DFT results

KV(SO4)2 (R-3) was studied in r2SCAN+U, where its bulk modulus K equals 27 GPa.

Within r2SCAN, Pt2Ag3Au (P-3m1) is found to have a bulk modulus K of 162 GPa.

Y5HfP6 (C2/m) was studied in r2SCAN, where its bulk modulus K equals 99 GPa.

Within r2SCAN, Zr4Ni (I4/mmm) is found to have a bulk modulus K of 105 GPa.

SnAs2Se4 (R-3m) was studied in r2SCAN+rVV10, where its bulk modulus K equals 42 GPa.

MgZn3Se4 (P-43m) was studied in r2SCAN, where its bulk modulus K equals 60 GPa.

CdZnS2 (Pna2_1) was studied in r2SCAN, where its bulk modulus K equals 69 GPa.

Within r2SCAN+rVV10, Ba3SnP3 (P2_1/c) is found to have a bulk modulus K of 42 GPa.

Co(VO)2(PO4)2 (P2_1/c) was studied in r2SCAN+U, where its bulk modulus K equals 95 GPa.

Within r2SCAN+rVV10, thorium tritelluride (P2_1/m) is found to have a bulk modulus K of 27 GPa.

Within r2SCAN+U, Ti2VO6 (Pnnm) is found to have a bulk modulus K of 161 GPa.

Within r2SCAN, Mg2InPN4 (Pmn2_1) is found to have a bulk modulus K of 157 GPa.

Within r2SCAN, Ta3VRu2 (P4/mmm) is found to have a bulk modulus K of 249 GPa.

Within r2SCAN, AuO (P21/c) is found to have a bulk modulus K of 90 GPa.

Within r2SCAN, Hf2Zn2Sn (Cmmm) is found to have a bulk modulus K of 120 GPa.

Within r2SCAN, NdAu2Si2 (I4/mmm) is found to have a bulk modulus K of 123 GPa.